Computed values

amorphous InGaZnO4 of low density (5.53 g/cm³), Zn atom (with a share of the trapped electrons; neighbours O at 1.92, 1.97 and 2.01 Å; nearest metal In at 2.70 Å; 4.62 Å from the defect) at interstitial H (charge -1; as a hydroxyl; nearest metals In at 2.5 Å, In at 2.7 Å, Ga at 2.9 Å, In at 3.0 Å and Ga at 3.0 Å) by LAK ΔSCF on r²SCAN geometries (remark: not checked against measurements; a learned potential made the glass; it may ionize in a larger cell; metals trap two of the electrons, and in HSE06 such forms are almost never as stable as charge +1; without the cell's charged background, about 0.2 eV higher per unit of positive charge) -> Zn 2p core-level shift (CLS) from the mean Zn binding energy in the pristine film -0.47 eV